Computed values

ordered In0.5Al0.5Se (space group I-42d), 2 GPa
functional: GLLB-SC
average electron effective mass: 0.34 m0

LaYO3 (space group Imma), ε_biax = -1% in the (100) plane
functional: HSE06
average electron effective mass: 0.75 m0